Computed values

1. HfWSe<sub>8</sub> (P422, tetragonal): PBE volume per atom 23.4 Å³ per atom
2. TiPdSi<sub>2</sub> (P2<sub>1</sub>/m, monoclinic), +2.4% biaxial strain in the (100) plane, other dimensions held: PBEsol avg. NN distance r<sub>NN</sub> 2.448 Å, d<sub>min</sub>(Pd–first shell) 2.426 Å, maximum first-shell bond length around palladium 2.759 Å
3. Hf<sub>2</sub>ZrTiS<sub>8</sub> (P2/m, monoclinic): SevenNet-0+D3(BJ) (machine-learned potential) G<sub>H</sub> 24.94 GPa, isotropic Young's modulus in the Voigt–Reuss–Hill (VRH) scheme 63.21 GPa
4. double perovskite barium yttrium niobate: r2SCAN Hill-averaged Poisson ratio 0.259, polycrystalline P-wave velocity 6.565 km/s, speed of sound (shear waves, polycrystal) 3.745 km/s, elastic-constant Debye temperature T<sub>D</sub> 501.0 K
5. Ga4Al2PAs5 (Cm): PET-OMat-S (machine-learned potential) heat of formation -0.40 eV/atom
6. zirconium orthogermanate (Cmmm, orthorhombic): WC hole effective mass m<sub>h</sub>* harmonically averaged over directions 1.687 mₑ
7. Ba<sub>3</sub>HfZr<sub>2</sub>O<sub>9</sub> (Cmmm, orthorhombic): PBEsol calculated minimum direct band gap 3.427 eV
8. phenacite-type trigermanium tetranitride, +2.4% biaxial strain in the (0001) plane: HSE06@PBE calculated minimum direct band gap 2.811 eV
9. Mn<sub>2</sub>ZrTiO<sub>6</sub> (R3, rhombohedral): HSE06 calculated minimum direct band gap 3.708 eV, highest spin magnetic moment among all atomic sites 4.569 μ_B
10. trigonal HfS<sub>6</sub>TiZr (P3m1): MACE-MPA-0 (machine-learned potential) volume per atom 17.6 Å³ per atom
11. Ba2PbSn3O9 (P4/mmm), +3% uniaxial strain along [100]: PBEsol (remark: doubtful) hole effective mass m<sub>h</sub>* harmonically averaged over directions 1.085 mₑ
12. Ag<sub>12</sub>Sn<sub>3</sub>Sb (Pmm2, orthorhombic), +1.5% uniaxial strain along [100]: PBEsol maximum first-shell bond length around antimony 2.997 Å, mean ε<sub>trans</sub> -0.564 %